Simulation summary

r2SCAN with HSE06 band edges predicts that the zinc telluride (110)/rhodium interface (remark: this method failed a lab check: a barrier's change between two contacts on one III–V crystal; this method failed a lab check: a barrier's change between two nitrides or other such compounds on Si or Ge) has an electron barrier of 1.21 eV and a hole barrier of 0.754 eV.

r2SCAN+rVV10 predicts that Pnma SrRuO3(100) on P-3m1 SiTe2(01-11) has a work of separation of 1.36 J/m², a shortest distance across of 1.61 Å and a contact potential of 0.395 eV.

r2SCAN+rVV10 gives CdITe [C2/m, monoclinic] a density of 5.49 g/cm³, an energy above competing phases of 31 meV/atom and a cohesive energy of 2.26 eV/atom.

r2SCAN+rVV10 with HSE06 band edges gives monolayer WSSe stacked on monolayer zirconium disulfide an electron barrier from the lower sheet into the upper of 1.63 eV.

r2SCAN+rVV10 with HSE06 band edges predicts that titanium dioxide (110) [P4_2/mnm] on top of rhombohedral Ag3AsSe3(11-20), lattice match 2 has a valence offset (film less substrate) of -2.60 eV and a conduction offset (film less substrate) of -0.571 eV.

r2SCAN+rVV10 gives a cubic CoGa(110)/tetragonal SrTiN2(001) stack (remark: this method failed a lab check: work of separation) a work of separation of 0.796 J/m².

r2SCAN+rVV10 gives a trigonal tantalum hemicarbide (0001)/tetragonal Sr3Ti2O7(001) stack a shortest distance across of 1.99 Å and an interface dipole of 3.81 eV.

r2SCAN+rVV10 with HSE06 band edges predicts that a film of cubic TiW(100) [bcc (100)] on 6H silicon carbide (10-10) (remark: this method failed a lab check: a barrier's change between two metals on one substrate) has an electron barrier of 1.35 eV and a hole barrier of 1.56 eV.

r2SCAN+rVV10 gives a cubic titanium nitride (100)/cubic HoTl(100) stack a work of separation of 2.09 J/m², a shortest distance across of 2.36 Å and a contact potential of -0.728 eV.

r2SCAN+rVV10 gives HInO4Se [P-1, triclinic] a net moment of 0.00 μB/atom.

TASK gives Al2P4Sr3 [C2/c, monoclinic] a computed excess of the least direct gap over the band gap in TASK of 0.00 eV.

r²SCAN gives As2Pd2Pr [I4/mmm, tetragonal] a bulk modulus of 114 GPa.